When Sr2RhPdIn4 in Amm2, #38 is calculated with DFT (r2SCAN), the real part of the dielectric function at 633 nm is -1.6 and the optical dielectric constant (imaginary part, 633 nm) is 13.
When ScPd5P in P4/mmm, #123 is calculated with DFT (r2SCAN), the real part of the dielectric function at 633 nm is 2.7 and the optical dielectric constant (imaginary part, 633 nm) is 33.
When Ni3CoS4 in P-43m, #215 is calculated with DFT (r2SCAN), the real part of the dielectric function at 633 nm is -3.5 and the optical dielectric constant (imaginary part, 633 nm) is 9.0.
When Hf4SnSiC2 in P-6m2, #187 is calculated with DFT (r2SCAN), the real part of the dielectric function at 633 nm is 1.6 and the optical dielectric constant (imaginary part, 633 nm) is 16.
When LaRhCuSn2 in P2_1/m, #11 is calculated with DFT (r2SCAN), the real part of the dielectric function at 633 nm is -2.4 and the optical dielectric constant (imaginary part, 633 nm) is 11.
We ran DFT (r2SCAN) on BaPd2Al in R-3m, #166 and found that its real part of the dielectric function at 633 nm is -4.1 and its optical dielectric constant (imaginary part, 633 nm) is 8.2.
When Ac2IrBr in R-3m, #166 is calculated with r2SCAN+rVV10, the real part of the dielectric function at 633 nm is 6.3 and the optical dielectric constant (imaginary part, 633 nm) is 4.2.
When YMg5Ag6 in P2/m is calculated with DFT (r2SCAN), the real part of the dielectric function at 633 nm is -18 and the optical dielectric constant (imaginary part, 633 nm) is 15.
When Y5As4S in I4/m is calculated with DFT (r2SCAN), the real part of the dielectric function at 633 nm is 9.5 and the optical dielectric constant (imaginary part, 633 nm) is 6.2.
We ran DFT (r2SCAN) on Fe4Co2GeSi in P-4m2, #115 and found that its real part of the dielectric function at 633 nm is -3.5 and its optical dielectric constant (imaginary part, 633 nm) is 34.
When Rh2IrSn4 in C2/m, #12 is calculated with DFT (r2SCAN), the real part of the dielectric function at 633 nm is 3.5 and the optical dielectric constant (imaginary part, 633 nm) is 19.
We ran r2SCAN+U on Ba2NiReO6 in Fm-3m, #225 and found that its real part of the dielectric function at 633 nm is 5.3 and its optical dielectric constant (imaginary part, 633 nm) is 0.02.